Computed values

- CCoGaSc₂ (P4/mmm, tetragonal): r2SCAN mean Bader basin volume (Sc) 10.8 Å³, mean Bader basin volume (Co) 15.3 Å³, mean Bader basin volume (Ga) 26.1 Å³, mean Bader basin volume (C) 13.0 Å³
- B₂CaNi₂ (C2/c, monoclinic): r2SCAN mean Bader basin volume (Ca) 12.3 Å³, mean Bader basin volume (Ni) 13.8 Å³, mean Bader basin volume (B) 10.3 Å³
- Cu₂PtSc₈ (C2/m, monoclinic): r2SCAN mean Bader basin volume (Sc) 14.5 Å³, mean Bader basin volume (Pt) 41.7 Å³, mean Bader basin volume (Cu) 33.9 Å³
- AlLa₃Pt₈ (R3m, rhombohedral): r2SCAN mean Bader basin volume (La) 19.7 Å³, mean Bader basin volume (Pt) 20.4 Å³, mean Bader basin volume (Al) 13.7 Å³